DFT results

crystal  case  theory  remark  thermochemical threshold at 0 K [eV]
electron-attachment-induced cleavage of vapor-phase CF<sub>3</sub>CHFCHF<sub>2</sub> into neutral CHF<sub>2</sub>CFCF<sub>3</sub> and the atomic hydrogen anion  parent molecule: 1,1,1,2,3,3-hexafluoropropane  r2SCAN-D4//ωB97X-D3(BJ)  not checked against measurements  3.37
gas-phase dissociative electron attachment e⁻ + AlMe2(OCH2CF3) → AlMe2 + OCH2CF3⁻  -  B2GP-PLYP-D3(BJ)//ωB97X-D3(BJ)  not checked against measurements  2.72
production of OH⁻ plus HfO by dissociative attachment of a free electron to vapor-phase HfO(OH)  -  ωB97M-V//ωB97X-D3(BJ)  not checked against measurements  2.89
NiPr<sub>2</sub>⁺ (rearranged structure) + AlCl⁻ ion-pair channel of electron collisions with AlCl(NiPr<sub>2</sub>) in the gas phase  -  PBE0-D3(BJ)//ωB97X-D3(BJ)  not checked against measurements  6.76
the gas-phase dissociative ionization e⁻ + RuBr2(CO)3 → RuBr(CO)3⁺ + Br + 2 e⁻  -  B2GP-PLYP-D3(BJ)//ωB97X-D3(BJ)  not checked against measurements  10.57
dissociative (e,2e) ionization of gas-phase Co(SiH<sub>3</sub>)(CO)<sub>3</sub> to CO⁺ and neutral Co(SiH<sub>3</sub>)(CO)<sub>2</sub>  -  r2SCAN-D4//ωB97X-D3(BJ)  not checked against measurements; the double hybrid and the other functionals disagree; a ground state's spin is unsure  16.09
H atom elimination from ReO<sub>2</sub>H upon gas-phase electron capture to leave the ReO<sub>2</sub>⁻ anion  -  r2SCAN-D4//ωB97X-D3(BJ)  not checked against measurements; a ground state's spin is unsure  1.01
the gas-phase dissociative electron attachment e⁻ + SnF4(thf) → SnF3(thf)⁻ (as loosely held pieces) + F  thf: tetrahydrofuran  PBE0-D3(BJ)//ωB97X-D3(BJ)  not checked against measurements  0.93